Calculated properties

Q: What does transition-state theory on r²SCAN+rVV10 give for the reaction C2H5S* + H2O → EtSH + OH* at a full inhibitor layer of ethanethiol (bound by EtSH + OH* → C2H5S* + H2O; 3.3 per nm²) on amorphous HfO2 with 6.7 OH per nm² (1.19 nm² cell, gas at 10 Pa) (remark: this method missed its lab check on layers' densities and losses; one patch of a glass that a learned potential made; the reference surface relaxed to a lower form; the saddle may be that of another motion)?
A: The Arrhenius activation energy of the surface reaction starting from the adsorbed state at 250 °C is 0.60 eV, the log10 of the first-order pre-exponential factor for reaction of the adsorbed species in s⁻¹ at 250 °C is 11.5, the log k (base 10, k in s⁻¹) for the surface reaction from the adsorbed state at 250 °C is 5.6, the base-10 logarithm of the reverse rate coefficient in s⁻¹ at 250 °C is 6.2 and the decadic logarithm of the reaction probability per incident molecule at 250 °C is -4.4.

Q: What does transition-state theory on rev-vdW-DF2//r²SCAN+rVV10 give for the reaction Hf(NMe2)4 → C8H23HfN4* + H* (by C-H scission; Hf(NMe2)4 = tetrakis(dimethylamido)hafnium) at a full inhibitor layer of aniline (bound by aniline → C6H6N* + ½ H2; 2.7 per nm²) on clean W(110) surface (1.48 nm² surface unit cell, gas-phase pressure of 10 Pa) (remark: not checked against measurements; an unconfirmed saddle; assumes that the H is carried off; the inhibitors move aside, over an unknown barrier; with estimated vibrations)?
A: The base-10 logarithm of the per-site net rate in s⁻¹ at 150 °C, assuming no competing reactions is -9.3, the base-10 logarithm of the per-site net rate in s⁻¹ at 250 °C, assuming no competing reactions is -8.9 and the base-10 logarithm of the per-site net rate in s⁻¹ at 350 °C, assuming no competing reactions is -8.5.

Task: estimate the r²SCAN+rVV10 result for the reaction [C4H9S]* + Ru(cymene)(chd) → [C4H9S]Ru(cymene)* + chd (Ru(cymene)(chd) = (1,3-cyclohexadiene)(p-cymene)ruthenium) at a full inhibitor layer of butanethiol (bound by BuSH → C4H9S* + ½ H2; 5.6 per nm²), less one molecule per cell, on clean TiN(100) surface (1.78 nm² supercell) (remark: not checked against measurements; from a constrained structure, not a true saddle; its electronic state is in doubt; the reference layer relaxed to a lower form).
Answer: TS energy relative to separated reactants 3.53 eV and activation energy Ea referenced to the adsorbed state 4.21 eV

Q: What does rev-vdW-DF2//r²SCAN+rVV10 give for the reaction HfCp(NMe2)3 → C11H22HfN3* + H* (by C-H scission; HfCp(NMe2)3 = (cyclopentadienyl)tris(dimethylamido)hafnium) at a full inhibitor layer of butyl(dimethylamino)dimethylsilane (bound by SiMe2(nBu)(NMe2) → SiC8H20N* + ½ H2; 1.9 per nm²), less one molecule per cell, on clean Ru(0001) surface (1.57 nm² supercell) (remark: not checked against measurements; an unconfirmed saddle; the inhibitors move aside, over an unknown barrier)?
A: The TS energy relative to separated reactants is -1.03 eV, the activation energy Ea referenced to the adsorbed state is 0.58 eV and the change in transition-state energy on inhibition, inhibited minus uninhibited, most favourable site on each surface is 1.30 eV.

Task: estimate the transition-state theory on rev-vdW-DF2//r²SCAN+rVV10 result for the reaction O-[C3H9Si]* + HfCl4 → O-HfCl3* + [C3H9Si]Cl at a full inhibitor layer of (dimethylamino)trimethylsilane (bound by SiMe3(NMe2) → SiC3H9* + C2H6N*; 0.7 per nm²) on dried amorphous SiO2 surface exposing strained Si sites (free OH density 1.4 nm⁻²) (1.45 nm² surface unit cell, gas-phase pressure of 10 Pa) (remark: not checked against measurements; one patch of a glass that a learned potential made; the slab has a lower form; with estimated vibrations).
Answer: log k (base 10, k in s⁻¹) for the surface reaction from the adsorbed state at 250 °C -7.7

Q: What does transition-state theory on optB88-vdW//r²SCAN+rVV10 give for tetrakis(dimethylamido)hafnium adsorbed on a full inhibitor layer of 1,3-diisopropylimidazol-2-ylidene (bound by IiPr → IiPr*; 1.3 per nm²), less one molecule per cell, on bare Cu(111) (1.48 nm² cell, gas at 10 Pa) (remark: not checked against measurements; with estimated vibrations)?
A: The log10 θeq of the intact molecule at 250 °C, neglecting reactions is -6.3.